DFT results

IrNb [Pmma, No. 51], Zr substituting for Nb (ZrNb) (site 1 of 2), on 1 of 12 sublattice sites | DFT-PBEsol | energy of substitution: -0.21 eV